Computed values

Nb3V2Tl in Cmmm, #65 / rSCAN / electronic DOS in a window of about ±0.4 eV centered on the Fermi energy 0.903 states/eV per atom
Cs2UI6 in Fm-3m, #225 / HSE06 (remark: doubtful: it includes the strain energy of another functional's geometry) / formation enthalpy -1.47 eV/atom